Calculated properties

* CuPt (P4/mmm): SCAN (remark: doubtful) DOS within ~0.4 eV of E_F 0.760 states/eV per atom